compound  system  method  remark  result
a-SiO2 bearing 4.1 Si–CH3 groups per nm²  one impact of a neutral 25 eV Ar atom, incident along the normal, on a line that passes 0.98 Å from H 1.2 Å above the top and 1.54 Å from H 1.4 Å above the top, slab at 0 K  r2SCAN molecular dynamics  not checked against measurements; the total energy wasn't well conserved; one trajectory, not a mean; a learned potential made the glass  kinetic energy E_k of Ar after scattering from the surface 1.14 eV; kinetic energy of reflected argon normalised to its impact energy (E/E_0) 4.6 %
bare a-InGaZnO4  one impact of a neutral 25 eV Ar atom, perpendicular incidence, impact site 0.1 Å from the centre of the largest hollow among the top atoms, path missing O (1.8 Å below the top) by 1.13 Å and Zn (2.4 Å below the top) by 1.83 Å, slab temperature 0 K  r2SCAN molecular dynamics  not checked against measurements; the total energy wasn't well conserved; one trajectory, not a mean; a learned potential made the glass  kinetic energy E_k of Ar after scattering from the surface 1.64 eV; kinetic energy of reflected argon normalised to its impact energy (E/E_0) 6.6 %
H/Si(111) at 1 ML on top Si sites with 5.2 H atoms per nm² swapped for Cl  one impact of a neutral 50 eV Ar atom, incident along the surface normal, on a trajectory passing 1.16 Å from the Cl atom 2.0 Å above the top and 1.16 Å from the Si atom 0.1 Å below the top, substrate at 0 K  r2SCAN molecular dynamics  not checked against measurements; the slab is thin for this impact; one trajectory, not a mean  kinetic energy E_k of Ar after scattering from the surface 2.31 eV; kinetic energy of reflected argon normalised to its impact energy (E/E_0) 4.6 %; polar emission angle of reflected argon, measured from the target normal 28 °; θ_scat of reflected Ar (measured from the incident direction) 152 °